Ba2Ti2O5 in #47
functional: DFT-r2SCAN
magnetic moment: 0.06 μB per atom

Pd2Co3In3 in P-62m
functional: DFT-r2SCAN
magnetic moment: 0.64 μB per atom

V4Mo3Ni in #123
functional: DFT (LDA)
magnetic moment: 0.00 μB per atom

CrRh3 in #221, uniaxial strain ∥ [111]: +3.6%
functional: WC
magnetic moment: 0.32 μB per atom

RhPtNiGa in #216, (110) in-plane biaxial strain of +2.25%, no out-of-plane cell relaxation
functional: DFT-r2SCAN
magnetic moment: 0.32 μB per atom

Cr2PdTe6 in #162
functional: DFT-HSE06
magnetic moment: 0.60 μB per atom

Co2PdNi4 in I4mm
functional: DFT-PBEsol
magnetic moment: 0.90 μB per atom

copper(II) hexafluorozirconate (CuZrF6) in #87
functional: r2SCAN+D3(BJ)
magnetic moment: 0.12 μB per atom